According to GGA-PBEsol, Fe substituting for Ga in chalcopyrite AgGaSe2 (I-42d) (25% Fe) (remark: doubtful: the moment doesn't fit the electron count, so bands are partly filled on this k-mesh) has a calculated E_LUMO − E_HOMO of 0.000 eV.